Computed values

r2SCAN+U gives SrCaNiF6 [P-31c] a mean spins with what they induce (Ni) of 2 μB.
r2SCAN predicts that La5GdN6 [P1] has a mean spins with what they induce (Gd) of 7 μB.
r2SCAN+U+rVV10 gives Na3VCl6 [C2] a mean spins with what they induce (V) of 2 μB.
r2SCAN predicts that Y2FeSi4 [Amm2] has a mean spins with what they induce (Fe) of 1.53 μB.
r2SCAN gives LiNd2OsO6 [P21/c] a mean spins with what they induce (Os) of 3 μB.
r2SCAN+U predicts that Mn2Ti3O8 [C2/m] has a mean spins with what they induce (Mn) of 5 μB.
r2SCAN+rVV10 predicts that Rb2GdScS4 [P-3m1] has a mean spins with what they induce (Gd) of 7 μB.
r2SCAN gives pyrochlore Bi2Ru2O7 a mean spins with what they induce (Ru) of 1.58 μB.
r2SCAN predicts that Ba2IrO4 [P4/mmm] has a mean spins with what they induce (Ir) of 2.94 μB.
r2SCAN+U+rVV10 gives CsTl2MnBr6 [P21/c] a mean spins with what they induce (Mn) of 4 μB.
r2SCAN predicts that CaY2Mg5 [I4/mmm] has a mean spins with what they induce (Y) of 0.42 μB.
r2SCAN gives Ag2FeGeS4 [I-42m] a mean spins with what they induce (Fe) of 4 μB.
r2SCAN+U gives BaMnFeF7 [C2/c] a mean spins with what they induce (Fe) of 5 μB.
r2SCAN gives CaFe2Al2C [P4/mmm] a mean spins with what they induce (Fe) of 1.64 μB.
r2SCAN+U+rVV10 predicts that CsK2TiBr6 [P1] has a mean spins with what they induce (Ti) of 1 μB.
r2SCAN+U gives BaCo3V2O8(OH)2 [R-3m] (remark: Some of its fitted couplings may be false, so none of these values can be relied on) a mean spins with what they induce (Co) of 3 μB.
r2SCAN+U+rVV10 predicts that KLiFeCl5 [C2/c] has a mean spins with what they induce (Fe) of 5 μB.
r2SCAN+U predicts that K3ZnNi2F9 [P4/mmm] has a mean spins with what they induce (Ni) of 2 μB.
r2SCAN predicts that Ba2CoRuO6 [C2/m] has a mean spins with what they induce (Ru) of 2.71 μB.
r2SCAN+U+rVV10 gives CsVBr3 [P63/mmc] a mean spins with what they induce (V) of 3 μB.
r2SCAN+U predicts that Na4Ni(P2O7)F2 [Imma] has a mean spins with what they induce (Ni) of 2 μB.
r2SCAN+rVV10 predicts that Rb2NaCuCl6 [Fm-3m] has a mean spins with what they induce (Cu) of 2 μB.
r2SCAN predicts that Sr4AlRuO8 [Cmmm] has a mean spins with what they induce (Ru) of 2.92 μB.
r2SCAN predicts that Ba4Nb3VO12 [Im-3m] has a mean spins with what they induce (V) of 2 μB.
r2SCAN gives Rb2PtAuO4 [Amm2] a mean spins with what they induce (Pt) of 1 μB.
r2SCAN predicts that BaCa2MnSe4 [Cmcm] has a mean spins with what they induce (Mn) of 4.92 μB.
r2SCAN predicts that CoPdZn2 [P4/mmm] has a mean spins with what they induce (Co) of 1.53 μB.
r2SCAN gives Ba3Tc2O7 [I4/mmm] a mean spins with what they induce (Tc) of 2.61 μB.
r2SCAN predicts that LuCu6O8 [Fm-3m] has a mean spins with what they induce (Cu) of 0.59 μB.
r2SCAN+rVV10 predicts that Fr2GdAgCl6 [Fm-3m] has a mean spins with what they induce (Gd) of 7 μB.
r2SCAN+U+rVV10 predicts that RbTl2MnCl5 [I4/mcm] has a mean spins with what they induce (Mn) of 5 μB.
r2SCAN predicts that Ca2FePt3Si4 [P-4m2] has a mean spins with what they induce (Fe) of 2.35 μB.